crystal & space group & functional & p-type doping limit above the VBM [eV] & depth of the n-type pinning level below the bottom of the conduction band [eV] \\
\hline
Sr$_2$Bi$_2$O$_7$ & Imma & the study of doping limits (r2SCAN, against HSE06's band edges) & 1.41 & -1.48 \\